First-principles data

DFT (r2SCAN) predicts that NaMn4Ge2 (P4/nmm) has a bulk modulus of 42 GPa. DFT (r2SCAN) gives the (11-20) face of Hg2 S1 Te1 (R3m, rhombohedral) (remark: on (11−20), next to Hg and S) a barrier to splitting gaseous H2 in r2SCAN of 0.87 eV, an energy of H2's fragments side by side in r2SCAN of 0.27 eV and a transition-state energy for splitting H2 in r2SCAN of 0.87 eV. DFT (r2SCAN) predicts that interstitial H (H_i) in Ga5 Ni1 Sc1 (P4/mmm, tetragonal) has a binding energy of one added H atom of -0.82 eV, a volume that one added H atom takes up of 3.9 Å³ and a change of the cell's net moment with one H atom added of 0.00 μB. r²SCAN+rVV10 predicts that a neutral O vacancy in BiCo3C9O9 (P63mc) has a change of the net moment by a vacancy of 0.00 μB. DFT (r2SCAN) gives the (311) face of Hf1 Sn2 (Fddd, orthorhombic) (remark: on (311), with the saddle 0.09 eV below the gas) a barrier to splitting gaseous H2 in r2SCAN of 0 eV. DFT (r2SCAN) predicts that Nb2 Sn1 Ta1 (P4/nmm, tetragonal) has a density of 10.56 g/cm³, an energy above competing phases of 180 meV/atom, a cohesive energy of 6.02 eV/atom and a states at Fermi level of 0.93 per eV per atom. DFT (r2SCAN) gives ScTaGe (Pnma) a volume of 18.7 Å³/atom. DFT (r2SCAN) predicts that In1 Ni2 Sm2 (Cmmm, orthorhombic) (remark: 4f moments left out) has a net moment of 0.00 μB/atom. r²SCAN+rVV10 predicts that the (102) face of Cu1 In2 Na3 S8 Sc2 (P2/m, monoclinic) has a surface energy of 0.56 J/m2. DFT (r2SCAN) predicts that B8 N8 O6 Ti3 (P21, monoclinic) has a density of 2.87 g/cm³, an energy above competing phases of 66 meV/atom and a cohesive energy of 6.75 eV/atom. hybrid DFT (HSE06) gives Al3 Ga1 O6 (Ia-3, cubic) a net moment of 0.00 μB/atom. hybrid DFT (HSE06) gives Bi3 Ge1 Mo1 O12 V1 (P21/m, monoclinic) a calculated least direct gap of 3.82 eV. DFT (r2SCAN) predicts that O17 Ru5 Sr3 (P-1, triclinic) has a largest atomic moment of 1.41 μB, a magnetisation of 0.00 T and a lead of parallel spins over the best other order of -200.8 meV per magnetic atom. DFT (r2SCAN) gives Al1 Cu1 Ga3 Ni3 (R3, rhombohedral) a net moment of 0.00 μB/atom. the study of doping limits (r²SCAN, against HSE06's band edges) predicts that Ag1 O12 Th2 V3 (I41/amd, tetragonal) has a p-type doping limit above the valence-band top of 1.66 eV. DFT (r2SCAN) gives a neutral N vacancy in CeAl2N3 (Cmc21) (N-rich) a defect formation energy of 4.36 eV.